Simulation summary

| Compound | Symmetry | Case | Theory | Result |
|---|---|---|---|---|
| Mg2CdO3 | P-3m1 | +1.6% biaxial strain in the (10-10) plane | mBEEF | elastic strain energy 5.010 meV atom⁻¹; ⟨σ∥⟩ (tension positive) 4.901 GPa |
| antiferrodistortive strontium titanium oxide | - | under +3.6% shear between [110] and [001] | PBEsol | elastic strain energy 4.755 meV atom⁻¹; shear stress component 3.795 GPa |
| K2NiF4-type Ba2ZrO4 | - | +2% [100] uniaxial strain, lateral dimensions fixed | r2SCAN | elastic strain energy 4.159 meV atom⁻¹; longitudinal stress in uniaxial tension (+) or compression (−) 4.151 GPa |
| FeRhCoSi | F-43m | -1% uniaxial deformation along [001] | MACE-MPA-0 (machine-learned potential) | elastic strain energy 0.343 meV atom⁻¹; longitudinal stress in uniaxial tension (+) or compression (−) -0.924 GPa |
| Zn5Se4Te | I-4m2 | -1% biaxial strain parallel to (100) | PBEsol | elastic strain energy 1.691 meV atom⁻¹; ⟨σ∥⟩ (tension positive) -1.163 GPa |
| KMgPCl6 | P312 | +1.2% biaxial strain parallel to (10-10) | r2SCAN | elastic strain energy 0.568 meV atom⁻¹; ⟨σ∥⟩ (tension positive) 0.273 GPa |
| Sb4Se4BrCl3 | P3m1 | -3.6% uniaxial strain along [1-100], other dimensions held | r²SCAN+D3(BJ) | elastic strain energy 7.773 meV atom⁻¹; longitudinal stress in uniaxial tension (+) or compression (−) -2.500 GPa |
| rock salt caesium fluoride | Fm-3m | +2.25% equibiaxial strain in (001), other strain components zero | vdW-DF2 | elastic strain energy 6.236 meV atom⁻¹; ⟨σ∥⟩ (tension positive) 1.408 GPa |
| VMnIrNi | Pmmm | +2% uniaxial deformation along [100] | MACE-MPA-0 (machine-learned potential) | elastic strain energy 3.576 meV atom⁻¹; longitudinal stress in uniaxial tension (+) or compression (−) 4.617 GPa |
| rutile VO2 | P42/mnm | +1.5% biaxial strain in the (110) plane, other dimensions held | SevenNet-0 (machine-learned potential) | elastic strain energy 7.579 meV atom⁻¹; ⟨σ∥⟩ (tension positive) 6.348 GPa |
| Ba2CaZn3O3S3 | R3 | -1.5% biaxial strain parallel to (0001) | r2SCAN | elastic strain energy 3.659 meV atom⁻¹; ⟨σ∥⟩ (tension positive) -2.008 GPa |
| zinc-blende CdS | F-43m | +1.5% shear strain between [110] and [001] | Stillinger-Weber (force field) | elastic strain energy 0.813 meV atom⁻¹; shear stress component 0.697 GPa |